Computed values

4H-SiC, 4H, C(h) site
functional: DFT-r2SCAN
C–Si interatomic distance (3 closest Si neighbours): 1.88 angstrom
longitudinal force constant ΦL(C–Si) for the 3 Si atoms nearest to C: 10.3 eV/Å²
interatomic distance r(C–Si) to the 4th closest Si atom: 1.89 angstrom
k_stretch(C–Si) for the 4th nearest Si: 9.6 eV/Å²